Calculated properties

Compound	Symmetry	experiment	Theory	Result
B2CaRu2	C2/c, no. 15	-	DFT (r2SCAN)	L* (CIELAB colour) 73; CIELAB a* 1; CIE 1976 b* coordinate 0.00; chroma in the CIE L*a*b* colour space 1
C16H12N6O2	P2_1/c, no. 14	-	r²SCAN+rVV10 shifted to the HSE06 gap	refractive index at 589 nm at 32° to the c axis 1.77; RI at 589 nm (along b) 1.83; n (λ = 589 nm, E at 50° to a) 1.93
MgAg2Al	P4/mmm	-	DFT (r2SCAN)	ε1 at 633 nm -13; imaginary relative permittivity (2nk) at 633 nm 31
B4Co4Dy	P4_2/nmc, no. 137	-	DFT (r2SCAN)	Bader volume averaged over Dy sites 13.2 Å³; Bader volume averaged over Co sites 10.1 Å³; Bader volume averaged over B sites 8.1 Å³
CSi	P3m1, no. 156	CSi (4H, P63mc): electron mass 0.33 m_e (along c, M-L direction); CSi (6H, P63mc): electron mass 0.42 m_e (in the basal plane, geometric mean of the M-Gamma and M-K masses)	DFT (r2SCAN)	electron eff. mass (ab plane) 0.31 m_0; electron effective mass along c 0.57 m_0
CuPu2Si2	C2/m, no. 12	-	DFT (r2SCAN)	ρλ along the worst axis 65.6 ×10⁻¹⁶ Ω m²; transport spin polarization 3 %
CaEuO7P2	P-1, no. 2	-	DFT (r2SCAN)	V/N 13.2 A^3/atom
Ca3Ga2Si2	Immm	-	DFT (r2SCAN)	4s orbital population per Ga atom (occupied states) 1.1; DOS-weighted average of E − EF over occupied Ga 4s states -7.27 eV; 4p orbital population per Ga atom (occupied states) 2.7; DOS-weighted average of E − EF over occupied Ga 4p states -3.10 eV; 3p orbital population per Si atom (occupied states) 3.7; DOS-weighted average of E − EF over occupied Si 3p states -2.31 eV